Calculated properties

Mg2PdZn (P4/mmm), (110) surface, 6.8 Å film / PET-OMAD-S (machine-learned potential) / surface energy σ 1.0 J/m^2
ScAlN₂ (P4/mmm), neutral vacant N site (next to 4 Al and 2 Sc), pure-element reservoirs, 32-atom supercell / PBEsol / formation energy 3.4 eV
B₃As₂N (Cmc2₁) / PBEsol / mass density 5.161 g/cm3 / nearest-neighbor distance averaged over all atoms 1.743 Å / unit-cell edge length a 9.310 Å / unit-cell parameter b 5.336 Å / lattice parameter c 5.084 Å / mean bond length at the As site for 4-fold coordination 2.071 Å
lithium chloride (R3̄m), neutral Cu interstitial defect, +1% biaxial strain in the (111) plane, 32-atom supercell / RPBE / total spin moment per cell 1 Bohr magnetons / largest local magnetic moment (spin contribution) 0.175 Bohr magnetons
Pt₂GeSi (100) (Pmn2₁), 3.6 Å thick / revPBE / vacuum work function 4.7 eV
ilmenite cadmium metastannate (0001) (R3̄), 10.0 Å thick / vdW-DF-cx / electron affinity χ 4.7 eV
r-boron nitride (R3m), isolated sheet, 1L / HSE06@PBE / E_vac − E_VBM 6.6 eV
AlTaN₂O (Cc) / B3LYP / computed Eg (direct) 4.702 eV
ReTe2 (Pa-3) / PET-OMAD-S (machine-learned potential) / mean atomic volume 23 Å3/atom
ZrMoN₂ (P6̄m2), B replacing N, sublattice concentration 1/18 / r²SCAN+D3(BJ) / electronic DOS in a window of about ±0.4 eV centered on the Fermi energy 0.457 states/eV per atom
AlB2-type zirconium diboride (P6/mmm), neutral vacant Zr site, 24-atom cell, B-rich growth conditions / r²SCAN / formation energy 2.7 eV
Pd₅AlI₂ (I4/mmm) / r²SCAN (remark: doubtful: it includes the strain energy of another functional's geometry) / formation enthalpy -0.5 eV per atom